{"compound": "amorphous HfO2 surface bearing 6.7 OH groups per nm²", "system": "reaction O-H* + Hf(NMe2)4 → O-Hf(NMe2)3* + HNMe2 (Hf(NMe2)4 = tetrakis(dimethylamido)hafnium) at a full inhibitor layer of imidazole (bound by imidazole + OH* → C3H3N2* + H2O; 3.3 per nm²), 1.19 nm² supercell, gas pressure 10 Pa", "method": "transition-state theory on rev-vdW-DF2//r2SCAN+rVV10", "remark": "not checked against measurements; one patch of a glass that a learned potential made; with estimated vibrations", "log10 of the reaction probability per collision (250 °C)": -0.1}